We ran PBEsol on intermetallic Ti3Al5 (Fmm2) and found that its lowest zone-center optical phonon frequency (negative if imaginary) is 93.81 1/cm.

When beta-zirconium molybdate (-1.6% [010] uniaxial strain) is calculated with r2SCAN, the lowest zone-center optical phonon frequency (negative if imaginary) is 64.73 1/cm, the direction-averaged optical dielectric constant is 4.602 and the long-wavelength index of refraction (isotropic average) is 2.145.

We ran r2SCAN on intermetallic Co3ZnAl2 (P4/mmm) and found that its lowest zone-center optical phonon frequency (negative if imaginary) is 163.1 1/cm.

When SrRu2GeAs (I4mm) (+3% (001) biaxial strain, out-of-plane dimension fixed) is calculated with PBEsol, the lowest zone-center optical phonon frequency (negative if imaginary) is 103.9 1/cm.

We ran HSE06 on MgAg2SiSe4 (I-42m) and found that its lowest zone-center optical phonon frequency (negative if imaginary) is 43.34 1/cm.

When CsAgPo (P4/nmm) ((001)-plane biaxial strain: +3%) is calculated with PET-MAD-S 1.6 (machine-learned potential), the lowest zone-center optical phonon frequency (negative if imaginary) is 14.49 1/cm.

We ran PBEsol on Zr2TiSi6 (C222) and found that its lowest zone-center optical phonon frequency (negative if imaginary) is 130.6 1/cm, its λ_e-ph is 0.424 and its electronic MFP λ_e (T = 300 K) is 6.718 nm.

We ran PBEsol on CdB2O4 (Cccm) (+1.6% uniaxial strain along [100], other dimensions held) and found that its lowest zone-center optical phonon frequency (negative if imaginary) is 40.57 1/cm, its direction-averaged optical dielectric constant is 3.546 and its long-wavelength index of refraction (isotropic average) is 1.883.

We ran HSE06 on platinum silicide (PtSi) (P4/nmm) and found that its lowest zone-center optical phonon frequency (negative if imaginary) is 109.4 1/cm.

When NaMgAsO4 (I-4) is calculated with MACE-MPA-0 (machine-learned potential), the lowest zone-center optical phonon frequency (negative if imaginary) is 136.9 1/cm.

When intermetallic NiPt2Cu (Pmmm) is calculated with PBEsol, the lowest zone-center optical phonon frequency (negative if imaginary) is 83.65 1/cm.

We ran PBEsol on intermetallic LaSc2In (P4/mmm) and found that its lowest zone-center optical phonon frequency (negative if imaginary) is 85.50 1/cm.

When intermetallic Rh4IrAl5 (P4/mmm) is calculated with PET-OMat-S (machine-learned potential), the lowest zone-center optical phonon frequency (negative if imaginary) is 68.43 1/cm.

We ran r2SCAN on intermetallic MgZr3 (I4/mmm) ((001)-plane biaxial strain: -1.5%) and found that its lowest zone-center optical phonon frequency (negative if imaginary) is 98.73 1/cm.

We ran PBEsol on intermetallic NbCo (P2/m) and found that its lowest zone-center optical phonon frequency (negative if imaginary) is 61.12 1/cm.

We ran LDA on intermetallic MoIr (P4/mmm) and found that its lowest zone-center optical phonon frequency (negative if imaginary) is 144.1 1/cm.

We ran PBEsol on intermetallic V3Zn6Al2Ga (C2/m) (under 4 GPa) and found that its lowest zone-center optical phonon frequency (negative if imaginary) is 126.3 1/cm.

When potassium calcium lead oxide (K2CaPbO4) (P2/m) is calculated with r2SCAN, the lowest zone-center optical phonon frequency (negative if imaginary) is 87.03 1/cm.

When Sc2SSe2 (R-3m) is calculated with PET-OMAD-S+D3(BJ) (machine-learned potential), the lowest zone-center optical phonon frequency (negative if imaginary) is 80.46 1/cm.

When MoB (I41/amd) (-0.8% biaxial strain in the (100) plane) is calculated with PBEsol, the lowest zone-center optical phonon frequency (negative if imaginary) is 167.9 1/cm.

We ran PBEsol on intermetallic Zr2PtPd (Amm2) and found that its lowest zone-center optical phonon frequency (negative if imaginary) is 98.14 1/cm.

We ran PET-MAD-S 1.6 (machine-learned potential) on ScAgGa (P-6m2) and found that its lowest zone-center optical phonon frequency (negative if imaginary) is 74.86 1/cm.

We ran PET-OMat-S (machine-learned potential) on intermetallic TaRh2Al (P4/mmm) and found that its lowest zone-center optical phonon frequency (negative if imaginary) is 123.8 1/cm.

We ran vdW-DF3-opt2 on K4TeSe (P4/mmm) and found that its lowest zone-center optical phonon frequency (negative if imaginary) is 66.07 1/cm.